| Formula | Symmetry | Theory | Absolute value of the piezoelectric charge constant d$_{33}$ along the c axis [pC/N] |
|---|---|---|---|
| orthorhombic Si$_2$C$_5$ | Pna2$_1$ | r2SCAN, for one domain at 0 K | 3.2 |
| rhombohedral Nb$_7$HfBaRb$_7$O$_{24}$ | R3m | r2SCAN, for one domain at 0 K | 9.2 |
| orthorhombic AlGaO$_3$ | Pna2$_1$ | r2SCAN, for one domain at 0 K | 3.6 |
| orthorhombic Al$_2$LaN$_3$ | Cmc2$_1$ | r2SCAN, for one domain at 0 K | 0.6 |
| orthorhombic Ti$_2$Sc$_6$O$_{13}$ | Amm2 | r2SCAN, for one domain at 0 K | 0.5 |
| Zn2ZrTiN4 | Pmc21 | r2SCAN, for one domain at 0 K | 18.4 |
| Sc4Ti3O12 | R3m | r2SCAN, for one domain at 0 K | 5.9 |
| monoclinic WHfLi$_2$N$_4$ | Pc | r2SCAN, for one domain at 0 K | 22.4 |
| orthorhombic Na$_2$KPO$_4$ | Pna2$_1$ | PBEsol, for one domain at 0 K | 6.1 |
| orthorhombic NaFeO$_2$ (sodium ferrite) | Pna2$_1$ | PBEsol+U, for one domain at 0 K | 12.4 |
| rhombohedral Na$_3$SbSeS$_3$ | R3c | r2SCAN+rVV10, for one domain at 0 K | 22.3 |
| orthorhombic TaO$_5$As | Cmc2$_1$ | r2SCAN, for one domain at 0 K | 2.1 |
| monoclinic TaAlMg$_2$N$_4$ | Pc | r2SCAN, for one domain at 0 K | 14.3 |
| monoclinic GaMgSiN$_3$ | Cc | r2SCAN, for one domain at 0 K | 5.9 |
| rhombohedral WNbLiO$_6$ | R3 | r2SCAN, for one domain at 0 K | 9.6 |
| LiNbO3-type ScFeO$_3$ | - | r2SCAN+U, for one domain at 0 K | 5.2 |
| orthorhombic Zn$_7$Ba$_3$O$_{10}$ | Cmc2$_1$ | r2SCAN, for one domain at 0 K | 101.8 |
| orthorhombic ZnTiN$_2$ (zinc titanium nitride) | Pna2$_1$ | r2SCAN, for one domain at 0 K | 7.0 |
| MnSiN2 | Pna21 | r2SCAN, for one domain at 0 K | 3.2 |
| RbNbO3 | P4mm | r2SCAN, for one domain at 0 K | 33.6 |
| orthorhombic Zn$_3$BaO$_4$ | Cmc2$_1$ | r2SCAN, for one domain at 0 K | 44.3 |
| BiGaO3 | Pmc21 | r2SCAN, for one domain at 0 K | 22.8 |
| rhombohedral ScAlO$_3$ (scandium aluminate) | R3c | r2SCAN, for one domain at 0 K | 10.1 |
| rhombohedral Ga$_4$YLa$_3$O$_{12}$ | R3c | r2SCAN, for one domain at 0 K | 11.5 |
| orthorhombic AlScN$_2$ | Pna2$_1$ | r2SCAN, for one domain at 0 K | 48.3 |
| orthorhombic Mg$_2$TeS | Pna2$_1$ | r2SCAN+rVV10, for one domain at 0 K | 11.5 |
| NdN | P63mc | LDA, for one domain at 0 K | 41.3 |
| orthorhombic Zn$_2$NF (zinc nitride fluoride) | Pna2$_1$ | r2SCAN, for one domain at 0 K | 5.7 |
| rhombohedral GaFeBi$_2$O$_6$ | R3 | r2SCAN+U, for one domain at 0 K | 17.8 |
| LiHoMgWN4 | Pc | r2SCAN, for one domain at 0 K | 153.2 |
| triclinic SnTiF$_6$ | P1 | r2SCAN, for one domain at 0 K | 7.0 |
| triclinic CrAl$_3$Ca$_4$SiBO$_{14}$ | P1 | r2SCAN+U, for one domain at 0 K | 2.1 |